Calculated properties

tetragonal FGdO (space group P4/nmm, tetragonal) by r2SCAN shifted to the HSE06 gap => threshold energy for direct absorption of 1 per micrometer 6.75 eV, calculated blueshift of the absorption onset from the bandgap 0.34 eV, threshold energy for direct absorption of 10 per micrometer 6.95 eV, α at 589 nm (direct transitions only) 0.00 per μm, ideal solar conversion efficiency of a 0.5 micron thick PV cell without phonon-assisted absorption 0.0 %
monoclinic CsF$_{6}$FeGa (space group C2, monoclinic) by r2SCAN+U shifted to the HSE06 gap => threshold energy for direct absorption of 1 per micrometer 7.17 eV, calculated blueshift of the absorption onset from the bandgap 3.56 eV, threshold energy for direct absorption of 10 per micrometer 8.14 eV, α at 589 nm (direct transitions only) 0.00 per μm, ideal solar conversion efficiency of a 0.5 micron thick PV cell without phonon-assisted absorption 0.0 %
orthorhombic BaClMnO$_{2}$ (space group Cmcm, orthorhombic) by r2SCAN+U shifted to the HSE06 gap => threshold energy for direct absorption of 1 per micrometer 5.02 eV, calculated blueshift of the absorption onset from the bandgap 0.25 eV, threshold energy for direct absorption of 10 per micrometer 5.64 eV, α at 589 nm (direct transitions only) 0.00 per μm, ideal solar conversion efficiency of a 0.5 micron thick PV cell without phonon-assisted absorption 0.0 %
orthorhombic H$_{6}$Rb$_{2}$Zr (space group Ama2, orthorhombic) by r2SCAN shifted to the HSE06 gap => threshold energy for direct absorption of 1 per micrometer 4.24 eV, calculated blueshift of the absorption onset from the bandgap 0.19 eV, threshold energy for direct absorption of 10 per micrometer 4.42 eV, α at 589 nm (direct transitions only) 0.00 per μm, ideal solar conversion efficiency of a 0.5 micron thick PV cell without phonon-assisted absorption 0.0 %